Computed values

r2SCAN+rVV10 run on tetragonal ordered CdTe₀.₅Se₀.₅ (P-4m2) finished: mean Bader charge (Cd) = 0.71 e, mean Bader charge (Te) = -0.61 e, mean Bader charge (Se) = -0.81 e